First-principles data

HSE06+D3(BJ) gives InS3Sb (Cmc2_1) (with the lattice vectors of InSbSe3) a theoretical electronic band gap of 1.05 eV.